* Bi2FeAlO6 [P4/mmm]: PBEsol+SOC electronic DOS in a window of about ±0.2 eV centered on the Fermi energy 0.562 states/eV per atom, highest spin magnetic moment among all atomic sites 2.193 Bohr magnetons, maximum absolute local orbital moment 0.020 Bohr magnetons